DFT results

## Sr2Pd4Ge3As [P-4m2]
DFT-r2SCAN results
magnitude of e²qQ/h at the As site: 85.2 MHz
highest pure quadrupole resonance frequency of arsenic: 42.6 MHz